We ran GLLB-SC on ordered W₀.₅Mo₀.₅Te₂ in P3̄m1, #164 ((0001) plane strained biaxially by +1.6%) (remark: doubtful) and found that its harmonic mean of the directional hole effective masses is 1.461 m0. We ran PET-OMat-S (machine-learned potential) on Mg₂TiGeO₆ in R3, #146 and found that its lowest Γ-point phonon frequency excluding acoustic modes (imaginary reported as negative) is 185.8 cm^-1. When RbVMnO6 in Imma (+1.5% biaxial strain in the (100) plane) is calculated with SevenNet-0 (machine-learned potential), the energy difference ΔE with respect to the unstrained lattice is 2.719 meV atom⁻¹ and the ⟨σ∥⟩ (tension positive) is 2.058 GPa. When Zn₆SSe₅ in P3m1, #156 is calculated with PET-MAD-S 1.6 (machine-learned potential) (remark: without LO-TO splitting), the top zone-centre optical mode is 315 cm^-1.